Crystal; Space group; Case; Method; Remark; Result
Si at the coincidence interface of Cu(111) with β-Si3N4(0001); -; one solute atom per 0.50 nm², matched at 9:1 surface cells, rotated by 0°, Si3N4 strained by -0.3% and -0.3%; r²SCAN; "not checked against measurements; an idealized interface, with no sites tried inside the Si3N4"; segregation energy from a substitutional site in bulk Cu (negative if bound) (most stable site) -0.28 eV
InGaZnO4 (amorphous, low density, 5.24 g/cm³); -; "O atom (bonded to 1 In and 2 Zn; to 1 In and 3 Zn without the defect; 3.31 Å from the defect) at an O vacancy (charge +2; the missing O was bonded to 2 In and 2 Zn; nearest metals Zn at 2.3 Å, In at 2.5 Å, Zn at 3.1 Å, Ga at 3.3 Å and In at 3.3 Å)"; r²SCAN; "not checked against measurements; a learned potential made the glass; without the cell's charged background, about 0.2 eV higher per unit of positive charge; with the core hole its sign may differ"; "initial-state O 1s binding-energy shift (relative to its element's mean in the defect-free film) -0.27 eV; initial-state O 1s binding-energy shift (relative to the same atom without the defect) -0.23 eV"
OH-terminated wz-CoO(0001), 5.7 bridge-bonded OH per nm², a model for cobalt's native oxide; -; "MoCl5 adsorbed on a full inhibitor layer of acetylacetone (enol) (bound by Hacac + OH* → C5H7O2* + H2O; 2.8 per nm²), less one molecule per cell,, 1.40 nm² supercell, gas pressure 10 Pa"; transition-state theory on r2SCAN+rVV10; "not checked against measurements; a surface atom is drawn up, over an unknown barrier; with estimated vibrations"; log10 of the equilibrium fractional coverage by the intact molecule, ignoring reactions (400 °C) 0.0
bare W(110); -; "reaction Hf(NMe2)4 → Hf(NMe2)3* + NMe2* (Hf(NMe2)4 = tetrakis(dimethylamido)hafnium) at a full inhibitor layer of methanethiol (bound by MeSH → CH3S* + ½ H2; 8.1 per nm²), less one molecule per cell,, 1.48 nm² cell"; r2SCAN+rVV10; "an unconfirmed saddle; the inhibitors move aside, over an unknown barrier; the reference layer relaxed to a lower form"; "reacting Hf-N distance at the transition state 2.75 Å; reacting N-W distance at the transition state 2.38 Å"
CoCl2(10-14); -; top Co atom (originally bonded to 5 Cl) carrying 2 CH3 (the surface has 2 Cl fewer), lateral cell area of 1.49 nm²; r2SCAN+rVV10; its electronic state is in doubt; "Bader charge of the Co atom 1.00 e; total Bader charge of the ligands -0.32 e; outward displacement of the Co atom 0.19 Å; length of the Co atom's shortest bond to the surface 2.42 Å; number of the Co atom's remaining bonds to the surface 3"
amorphous SiO2 with a methylated surface, used as a model of SiOCH, having 2.8 Si-CH3 and 1.4 OH per square nanometer; -; reaction O-H* + Si(OH)(OtBu)3 → O-Si(OH)(OtBu)2* + tBuOH (Si(OH)(OtBu)3 = tris(tert-butoxy)(hydroxy)silane), 1.45 nm² supercell, gas pressure 10 Pa; transition-state theory on ωB97M-V//r2SCAN+rVV10; "not checked against measurements; one patch of a glass that a learned potential made; the slab may have a lower form"; log10 of the rate constant of desorption of the gaseous product in s⁻¹ (250 °C) 13.0
silicon (100)-(2×1) with a single hydrogen on each dimer atom, after 6.8 H per nm² are replaced by bromine; -; lateral cell area of 1.18 nm²; rev-vdW-DF2//r2SCAN+rVV10; r2SCAN+rVV10 missed its lab check on level shifts; shift of the vacuum level from the unmodified surface (against the potential deep in the slab) 0.76 eV
reaction 1/2 [Cu(iPr-amd)]2(g) + 3 Al(CH3)3(g) → CuAl2(s) + Al(iPr-amd)(CH3)2(g) + 7/4 C2H4(g) + 7/2 CH4(g); -; iPr-amd: N,N'-diisopropylacetamidinate; optB88-vdW//rev-vdW-DF2; this method missed its lab check, putting depositions too far uphill; "electronic reaction energy -2.79 eV; reaction free energy with each gas at 1 bar (200 °C) -3.79 eV; reaction free energy with each gas at 1 bar (300 °C) -4.01 eV; reaction free energy with each gas at 1 bar (400 °C) -4.21 eV"
Ru(0001)-p(2×2)-O (θ = 1/4, hcp sites); -; Si atom (bonded to 2 C and 2 Cl) of intact adsorbed SiMe2Cl2, surface coverage 0.99 nm⁻²; r2SCAN on r2SCAN+rVV10 geometries; at best metastable, as a reacted form is lower; "Bader charge of Si (ground state) 2.80 e; Bader charge of Si (with the core hole, counting its charge) 1.83 e; adsorbate's gain of Bader electrons with the core hole (which overstates the charge transfer) 0.52"
diffusion of the Co vacancy along the Σ5 (310)[001] symmetric tilt grain boundary in fluorite CoSi2; -; -; r²SCAN; not checked against measurements; "migration barrier (along [001]) 2.72 eV; migration barrier (along [1-30]) 3.63 eV; migration barrier in the easiest direction minus the bulk's 0.09 eV; migration barrier in the easiest direction minus the bulk's, plus the segregation energy -1.25 eV"
Cl atom loss from gaseous SiCl2(C2H4) to form SiCl(C2H4); -; -; PBE0-D3(BJ)//ωB97X-D3(BJ); not checked against measurements; bond dissociation energy at 0 K 4.51 eV
In-Zn-O in the amorphous phase (In:Zn at. ratio 1:5); -; "H atom (of a hydroxyl; nearest O at 1.017 and 1.58 Å; its O has Zn at 2.04 Å (which has 5 O), In at 2.14 Å (5 O), Zn at 2.14 Å (4 O)) at interstitial H (charge -1; as a hydroxyl; nearest metals Zn at 2.3 Å, Zn at 2.3 Å, In at 2.5 Å, Zn at 2.6 Å and Zn at 2.6 Å)"; r²SCAN; "such values missed their lab check, which had only other elements; a learned potential made the glass; it may ionize in a larger cell; metals trap two of the electrons, and in HSE06 such forms are almost never as stable as charge +1; includes a lasting rearrangement of the glass"; "quadrupole coupling C_Q of ²H 0.154 MHz; field-gradient asymmetry η 0.09"
mixed-dimer (2×4) reconstruction of clean InP(001); -; neutral S atom on P's site, 2.77 nm² slab cell; r2SCAN+rVV10; includes a rearrangement of the surface; Bader charge of the S atom (in the fifth atomic layer) -1.00 e
aminated monoclinic HfO2(001), with 3.8 bridging NH2 and 3.8 bridging OH per nm²; -; "N atom (in C6H18HfN3; bonded to 2 C and Hf, and to Hf of the surface) of the adsorbed product of the step N-H* + Hf(NMe2)4 → N-Hf(NMe2)3* + HNMe2, coverage 0.95 per nm²"; r2SCAN ΔSCF on r2SCAN+rVV10 geometries; "not checked against measurements; the surface is metastable, as it has a lower form; the product may have lower forms"; "core-level N 1s binding-energy shift (relative to N bonded to 2 C and Hf in gaseous Hf(NMe2)4) -0.74 eV; initial-state part of the N 1s shift (relative to N bonded to 2 C and Hf in gaseous Hf(NMe2)4) 0.34 eV; final-state (screening) part of the N 1s shift (relative to N bonded to 2 C and Hf in gaseous Hf(NMe2)4) -1.08 eV"
Co; Fm-3m; Mn_Co–Mn_Co defect pair, 108-site supercell, 4.98 Å apart, on lattice sites 4.97 Å apart, sharing 1 host neighbour, parallel moments; PBEsol on rescaled r2SCAN geometries; the same calculation in r2SCAN missed its lab check on indium's pairs in Cu and Ag; binding energy (positive if they attract) -0.001 eV
pair of neutral Tc and Tl atoms in vacuum; -; lowest electronic state found, relative to the separated-atom limit; scalar-relativistic Hartree-Fock; not checked against measurements; "interaction energy (0.9 Å apart) 459.3 eV; interaction energy (1 Å apart) 289.3 eV"
tetragonal BaTiO3; P4mm; N at the O position (N_O), 2c site, 2-fold coordinated by titanium, average site–Ti distance 1.99 Å; DD-RSH-CAM; "the perfect host is probably unstable at 0 K; a further charge may be stable; this method missed its lab check"; "highest stable charge 5 e; lowest stable charge -1 e"
unsupported (-101) nanosheet comprising 16 cationic layers of m-ZrO2 (P21/c); -; uncovered surfaces; r2SCAN+rVV10; not checked against measurements; "spacing between cation layers 7 and 8 (counted from the surface, mean of both faces) 1.982 Å; spacing between cation layers 8 and 9 (counted from the surface, mean of both faces) 1.983 Å"
gaseous In(NCO)3⁻; -; doublet, anion of: tris(isocyanato)indium; ωB97X-D3(BJ); -; "In-N distance (center to ligand) 2.115 Å; N-In-N angle 104 degrees"
gaseous Ge(allyl)Cl3⁺; -; doublet, cation of: (allyl)trichlorogermane; ωB97X-D3(BJ); -; largest Cl-Ge-allyl angle 129 degrees
BuSH adsorbed on bare RuAl(110); -; non-dissociative adsorption, θ = 1.00 nm⁻²; r2SCAN+rVV10; at best metastable, as a reacted form is lower in r2SCAN+rVV10; "deformation energy of the surface 0.23 eV; deformation energy of the adsorbate 0.13 eV; interaction energy of the deformed adsorbate and surface -2.37 eV; nonlocal dispersion term of the adsorption energy -0.51 eV"
Ge; -; K at a substitutional site (K_Ge); HSE06; "an unsure finite-size correction; a charge may not be stable; not converged with the cell's size; spin-orbit coupling matters here, and is left out; this method missed its lab check"; "transition level above valence band (-1/-2) 0.54 eV; transition level below conduction band (-1/-2) 0.22 eV; transition level above valence band (-2/-3) 0.68 eV; transition level below conduction band (-2/-3) 0.08 eV"
α-Al2O3; R-3c; interstitial As, charge +3, no free-carrier scattering, 1e20 defects/cm³; HSE06 (partly with r2SCAN force constants) + T-matrix and Boltzmann transport; "the same calculation in r2SCAN missed its lab check on dopants that give free carriers; the defect's scattering is probably a little low"; "mean phonon-defect scattering rate (2 THz) 2.3 ns⁻¹; mean phonon-defect scattering rate (3 THz) 14 ns⁻¹; mean phonon-defect scattering rate (4 THz) 76 ns⁻¹; mean phonon-defect scattering rate (6 THz) 420 ns⁻¹; mean phonon-defect scattering rate (8 THz) 330 ns⁻¹; mean phonon-defect scattering rate (12 THz) 280 ns⁻¹"
H-transfer step from adsorbed CH3CN to the Cu(111) surface, CH3CN* → CH2CN* + H*; -; -; rev-vdW-DF2; this method missed its lab check; "activation barrier from the adsorbed reactant 1.30 eV; energy of the transition state relative to the gas-phase reactant 0.83 eV"